Simulation summary

Cs2Rb2HgSb2 (space group R-3m), +2% biaxial strain in the (0001) plane by DFT-PBEsol => theoretical bandgap energy 0.72 eV